r2SCAN+rVV10 with HSE06 band edges gives H$_\text{i}$ in CuC$_2$N$_3$ [Cmcm] a (0/+1) level relative to the valence band maximum of 0.98 eV, a (0/+1) level's depth below the conduction band minimum of 2.42 eV, a (-1/0) level relative to the valence band maximum of 1.86 eV and a (-1/0) level's depth below the conduction band minimum of 1.54 eV.
r2SCAN+rVV10 with HSE06 band edges predicts that Mg$_\text{In}$ in C$_3$H$_3$InO$_6$ [P6$_3$] (remark: further charges may be stable) has a (-1/0) level relative to the valence band maximum of 2.17 eV and a (-1/0) level's depth below the conduction band minimum of 4.63 eV.
DD-RSH-CAM predicts that As$_\text{Se}$ in gallium selenide (Ga$_7$Se$_{10}$) [R32] (on the 18f position with (x, y, z) = (0.03, 0.47, 0.39)) (remark: further charges may be stable) has a (-1/+1) level relative to the valence band maximum of 0.80 eV and a (-1/+1) level's depth below the conduction band minimum of 2.20 eV.
r2SCAN with HSE06 band edges predicts that V$_\text{Cu}$ in stannite-type Cu$_2$ZnSnS$_4$ has a (-1/0) level relative to the valence band maximum of 0.07 eV and a (-1/0) level's depth below the conduction band minimum of 1.08 eV.
DFT-HSE06 predicts that C on O's site in Ca3WO6 [P21/c] (site 4e at 0.26 0.73 0.43) has a (0/+1) level relative to the valence band maximum of 3.19 eV, a (0/+1) level's depth below the conduction band minimum of 1.55 eV, a (-2/0) level relative to the valence band maximum of 3.19 eV and a (-2/0) level's depth below the conduction band minimum of 1.55 eV.
DFT-HSE06 gives Li$_\text{Ca}$ in calcium hafnium oxide (Ca$_2$Hf$_7$O$_{16}$) [R$\bar{3}$] a (+1/+2) level relative to the valence band maximum of 0.90 eV, a (+1/+2) level's depth below the conduction band minimum of 5.07 eV, a (-1/+1) level relative to the valence band maximum of 1.21 eV and a (-1/+1) level's depth below the conduction band minimum of 4.76 eV.
DFT-HSE06 predicts that C$_\text{O}$ in benitoite-type KMgP$_3$O$_9$ (crystallographic site 12l, atomic coordinates 0.07, 0.41, 0.12) has a (-1/0) level relative to the valence band maximum of 3.27 eV, a (-1/0) level's depth below the conduction band minimum of 3.75 eV, a (-2/-1) level relative to the valence band maximum of 3.95 eV and a (-2/-1) level's depth below the conduction band minimum of 3.07 eV.
DFT-HSE06 gives Mn$_\text{i}$ in B4 ZnO a (+2/+3) level relative to the valence band maximum of 0.18 eV and a (+2/+3) level's depth below the conduction band minimum of 2.35 eV.